Calculations on NaCl-type BaS(110) (11.4 Å film) with PBE+D3(BJ) (remark: doubtful: it includes the strain energy of another functional's geometry) yield a surface energy of 0.9 J/m². With EAM (force field), we obtain for Zr$_{2}$Ag(001) in I4/mmm (17.9 Å film) a surface energy of 2.0 J/m².